First-principles data

In the lab, bulk Bi2Te3 (R-3m) shows a smallest direct gap of 0.18 eV.
Task: estimate the PBE+D3(BJ) result for a sheet of Bi2Te3 in R-3m (3 layers).
Answer: calculated minimum direct band gap 0.447 eV

Q: What does PBE0@PBE give for a 2D slab of P-gold(I) bromide (4-layer stack)?
A: The calculated minimum direct band gap is 3.236 eV.